Hf5AuSb3 (P63/mcm), 121Sb Mössbauer spectrum
functional: r²SCAN
Sb isomer shift δ (vs. InSb): 2.08 mm/s
antimony nuclear quadrupole coupling e²Qq: 0.98 mm/s
principal EFG component Vzz at the Sb site: -2.24 ×10²¹ V/m²
quadrupole asymmetry parameter for antimony: 0.18

Rh6BSb2 (No. 12), 121Sb nuclear gamma resonance (NGR) spectrum
functional: r²SCAN
Sb isomer shift δ (vs. InSb): 1.88 mm/s
antimony nuclear quadrupole coupling e²Qq: 2.66 mm/s
principal EFG component Vzz at the Sb site: -6.07 ×10²¹ V/m²
quadrupole asymmetry parameter for antimony: 0.21

CsCaSbI6 (No. 149), 121Sb nuclear gamma resonance (NGR) spectrum
functional: r²SCAN+rVV10
Sb isomer shift δ (vs. InSb): -8.56 mm/s
antimony nuclear quadrupole coupling e²Qq: 0.29 mm/s
principal EFG component Vzz at the Sb site: -0.66 ×10²¹ V/m²
quadrupole asymmetry parameter for antimony: 0.00

VSbF10 (No. 2), 121Sb nuclear gamma resonance (NGR) spectrum
functional: r²SCAN+rVV10
Sb isomer shift δ (vs. InSb): 9.77 mm/s
antimony nuclear quadrupole coupling e²Qq: 3.53 mm/s
principal EFG component Vzz at the Sb site: -8.06 ×10²¹ V/m²
quadrupole asymmetry parameter for antimony: 0.64

Pd4SnSb12 (No. 204), 121Sb nuclear gamma resonance (NGR) spectrum
functional: r²SCAN+rVV10
Sb isomer shift δ (vs. InSb): -1.94 mm/s
antimony nuclear quadrupole coupling e²Qq: 3.35 mm/s
principal EFG component Vzz at the Sb site: -7.65 ×10²¹ V/m²
quadrupole asymmetry parameter for antimony: 0.97

SnSbO4 (I41md), 121Sb Mössbauer spectrum
functional: r²SCAN
Sb isomer shift δ (vs. InSb): -2.00 mm/s
antimony nuclear quadrupole coupling e²Qq: -2.72 mm/s
principal EFG component Vzz at the Sb site: 6.20 ×10²¹ V/m²
quadrupole asymmetry parameter for antimony: 0.02

Sc6IrSb2 (P-62m), 121Sb Mössbauer spectrum
functional: r²SCAN
Sb isomer shift δ (vs. InSb): 1.82 mm/s
antimony nuclear quadrupole coupling e²Qq: 0.24 mm/s
principal EFG component Vzz at the Sb site: -0.54 ×10²¹ V/m²
quadrupole asymmetry parameter for antimony: 0.00

LaPt2GeSb (No. 11), 121Sb nuclear gamma resonance (NGR) spectrum
functional: r²SCAN
Sb isomer shift δ (vs. InSb): 1.88 mm/s
antimony nuclear quadrupole coupling e²Qq: -1.83 mm/s
principal EFG component Vzz at the Sb site: 4.18 ×10²¹ V/m²
quadrupole asymmetry parameter for antimony: 0.15

Ba5Sb2O9(O2) (No. 15), 121Sb nuclear gamma resonance (NGR) spectrum
functional: r²SCAN
Sb isomer shift δ (vs. InSb): 7.50 mm/s
antimony nuclear quadrupole coupling e²Qq: -1.78 mm/s
principal EFG component Vzz at the Sb site: 4.05 ×10²¹ V/m²
quadrupole asymmetry parameter for antimony: 0.34

Sc5Sb2Te2 (No. 64), 121Sb nuclear gamma resonance (NGR) spectrum
functional: r²SCAN
Sb isomer shift δ (vs. InSb): 1.65 mm/s
antimony nuclear quadrupole coupling e²Qq: -2.32 mm/s
principal EFG component Vzz at the Sb site: 5.28 ×10²¹ V/m²
quadrupole asymmetry parameter for antimony: 0.54

La6Sb2TeS3 (No. 12), 121Sb nuclear gamma resonance (NGR) spectrum
functional: r²SCAN+rVV10
Sb isomer shift δ (vs. InSb): 1.16 mm/s
antimony nuclear quadrupole coupling e²Qq: 0.37 mm/s
principal EFG component Vzz at the Sb site: -0.85 ×10²¹ V/m²
quadrupole asymmetry parameter for antimony: 0.21

LaNiSb (P63mc), 121Sb Mössbauer spectrum
functional: r²SCAN
Sb isomer shift δ (vs. InSb): 2.17 mm/s
antimony nuclear quadrupole coupling e²Qq: 1.95 mm/s
principal EFG component Vzz at the Sb site: -4.44 ×10²¹ V/m²
quadrupole asymmetry parameter for antimony: 0.00

Pd6SiSb2 (No. 189), 121Sb nuclear gamma resonance (NGR) spectrum
functional: r²SCAN
Sb isomer shift δ (vs. InSb): 0.39 mm/s
antimony nuclear quadrupole coupling e²Qq: -5.24 mm/s
principal EFG component Vzz at the Sb site: 11.9 ×10²¹ V/m²
quadrupole asymmetry parameter for antimony: 0.00

TiNbSb (I4/mmm), 121Sb Mössbauer spectrum
functional: r²SCAN
Sb isomer shift δ (vs. InSb): 2.26 mm/s
antimony nuclear quadrupole coupling e²Qq: 1.12 mm/s
principal EFG component Vzz at the Sb site: -2.56 ×10²¹ V/m²
quadrupole asymmetry parameter for antimony: 0.13

La4CoSnSb (No. 63), 121Sb nuclear gamma resonance (NGR) spectrum
functional: r²SCAN
Sb isomer shift δ (vs. InSb): 1.30 mm/s
antimony nuclear quadrupole coupling e²Qq: 1.51 mm/s
principal EFG component Vzz at the Sb site: -3.43 ×10²¹ V/m²
quadrupole asymmetry parameter for antimony: 0.25

CaPt5Sb2 (Immm), 121Sb Mössbauer spectrum
functional: r²SCAN
Sb isomer shift δ (vs. InSb): 2.14 mm/s
antimony nuclear quadrupole coupling e²Qq: -6.95 mm/s
principal EFG component Vzz at the Sb site: 15.8 ×10²¹ V/m²
quadrupole asymmetry parameter for antimony: 0.21

BaBiSbO6 (No. 163), 121Sb nuclear gamma resonance (NGR) spectrum
functional: r²SCAN
Sb isomer shift δ (vs. InSb): 7.78 mm/s
antimony nuclear quadrupole coupling e²Qq: -0.98 mm/s
principal EFG component Vzz at the Sb site: 2.22 ×10²¹ V/m²
quadrupole asymmetry parameter for antimony: 0.00

SrRu2Sb2 (No. 139), 121Sb nuclear gamma resonance (NGR) spectrum
functional: r²SCAN
Sb isomer shift δ (vs. InSb): 1.59 mm/s
antimony nuclear quadrupole coupling e²Qq: -6.53 mm/s
principal EFG component Vzz at the Sb site: 14.9 ×10²¹ V/m²
quadrupole asymmetry parameter for antimony: 0.00

CoSbO4 (No. 65), 121Sb nuclear gamma resonance (NGR) spectrum
functional: r²SCAN
Sb isomer shift δ (vs. InSb): 7.91 mm/s
antimony nuclear quadrupole coupling e²Qq: 4.18 mm/s
principal EFG component Vzz at the Sb site: -9.54 ×10²¹ V/m²
quadrupole asymmetry parameter for antimony: 0.87

Pb3Ga3SbSi2O14 (No. 150), 121Sb nuclear gamma resonance (NGR) spectrum
functional: r²SCAN
Sb isomer shift δ (vs. InSb): 8.30 mm/s
antimony nuclear quadrupole coupling e²Qq: 1.47 mm/s
principal EFG component Vzz at the Sb site: -3.35 ×10²¹ V/m²
quadrupole asymmetry parameter for antimony: 0.00

CsKCd2BiSb (No. 156), 121Sb nuclear gamma resonance (NGR) spectrum
functional: r²SCAN+rVV10
Sb isomer shift δ (vs. InSb): 0.76 mm/s
antimony nuclear quadrupole coupling e²Qq: 9.39 mm/s
principal EFG component Vzz at the Sb site: -21.4 ×10²¹ V/m²
quadrupole asymmetry parameter for antimony: 0.00

Mn2Pd4GaSb (No. 166), 121Sb nuclear gamma resonance (NGR) spectrum
functional: r²SCAN
Sb isomer shift δ (vs. InSb): 1.76 mm/s
antimony nuclear quadrupole coupling e²Qq: -1.04 mm/s
principal EFG component Vzz at the Sb site: 2.38 ×10²¹ V/m²
quadrupole asymmetry parameter for antimony: 0.00

ordered CoSb0.5As0.5 (No. 51), 121Sb nuclear gamma resonance (NGR) spectrum
functional: r²SCAN
Sb isomer shift δ (vs. InSb): 1.33 mm/s
antimony nuclear quadrupole coupling e²Qq: -5.37 mm/s
principal EFG component Vzz at the Sb site: 12.3 ×10²¹ V/m²
quadrupole asymmetry parameter for antimony: 0.13

NiSbO(PO4)2 (No. 62), 121Sb nuclear gamma resonance (NGR) spectrum
functional: r²SCAN
Sb isomer shift δ (vs. InSb): 8.97 mm/s
antimony nuclear quadrupole coupling e²Qq: 5.69 mm/s
principal EFG component Vzz at the Sb site: -13.0 ×10²¹ V/m²
quadrupole asymmetry parameter for antimony: 0.18

Y2Pt8Sb (No. 38), 121Sb nuclear gamma resonance (NGR) spectrum
functional: r²SCAN
Sb isomer shift δ (vs. InSb): 2.13 mm/s
antimony nuclear quadrupole coupling e²Qq: 5.51 mm/s
principal EFG component Vzz at the Sb site: -12.6 ×10²¹ V/m²
quadrupole asymmetry parameter for antimony: 0.61

SbOF3 (No. 19), 121Sb nuclear gamma resonance (NGR) spectrum
functional: r²SCAN
Sb isomer shift δ (vs. InSb): 8.87 mm/s
antimony nuclear quadrupole coupling e²Qq: 7.04 mm/s
principal EFG component Vzz at the Sb site: -16.1 ×10²¹ V/m²
quadrupole asymmetry parameter for antimony: 0.39

Au5Bi2Sb2 (No. 12), 121Sb nuclear gamma resonance (NGR) spectrum
functional: r²SCAN+rVV10
Sb isomer shift δ (vs. InSb): -1.70 mm/s
antimony nuclear quadrupole coupling e²Qq: 5.32 mm/s
principal EFG component Vzz at the Sb site: -12.1 ×10²¹ V/m²
quadrupole asymmetry parameter for antimony: 0.20

CeIrSb (No. 62), 121Sb nuclear gamma resonance (NGR) spectrum
functional: r²SCAN
Sb isomer shift δ (vs. InSb): 1.89 mm/s
antimony nuclear quadrupole coupling e²Qq: -2.68 mm/s
principal EFG component Vzz at the Sb site: 6.12 ×10²¹ V/m²
quadrupole asymmetry parameter for antimony: 0.10

Ag6Au5Sb (No. 12), 121Sb nuclear gamma resonance (NGR) spectrum
functional: r²SCAN
Sb isomer shift δ (vs. InSb): -2.56 mm/s
antimony nuclear quadrupole coupling e²Qq: 6.94 mm/s
principal EFG component Vzz at the Sb site: -15.8 ×10²¹ V/m²
quadrupole asymmetry parameter for antimony: 0.04

antimony selenoiodide (SbSeI) (No. 62), 121Sb nuclear gamma resonance (NGR) spectrum
functional: r²SCAN+rVV10
Sb isomer shift δ (vs. InSb): -6.28 mm/s
antimony nuclear quadrupole coupling e²Qq: 7.92 mm/s
principal EFG component Vzz at the Sb site: -18.1 ×10²¹ V/m²
quadrupole asymmetry parameter for antimony: 0.09

BaPt2BiSb (No. 11), 121Sb nuclear gamma resonance (NGR) spectrum
functional: r²SCAN+rVV10
Sb isomer shift δ (vs. InSb): -0.08 mm/s
antimony nuclear quadrupole coupling e²Qq: 7.43 mm/s
principal EFG component Vzz at the Sb site: -16.9 ×10²¹ V/m²
quadrupole asymmetry parameter for antimony: 0.35

Na4SrSb2 (No. 166), 121Sb nuclear gamma resonance (NGR) spectrum
functional: r²SCAN+rVV10
Sb isomer shift δ (vs. InSb): 1.35 mm/s
antimony nuclear quadrupole coupling e²Qq: -0.90 mm/s
principal EFG component Vzz at the Sb site: 2.05 ×10²¹ V/m²
quadrupole asymmetry parameter for antimony: 0.00